LDA predicts that a CuInP2S6-type monolayer of CuGaP2Se6 at the transition state of uniform reversal with its dipole opposite to the polar form's (taken dipole up, perpendicular applied field D/ε0, positive when pointing up, clamped-ion) (remark: not checked against measurements) has an energy relative to its polar form at -2 V/nm of 2.69 meV per 10-atom cell, an energy relative to its polar form at -1 V/nm of 12.36 meV per 10-atom cell, an energy relative to its polar form at -0.4 V/nm of 18.21 meV per 10-atom cell, an energy relative to its polar form at 0 V/nm of 22.13 meV per 10-atom cell, an energy relative to its polar form at 0.4 V/nm of 26.06 meV per 10-atom cell and an energy relative to its polar form at 1 V/nm of 31.99 meV per 10-atom cell.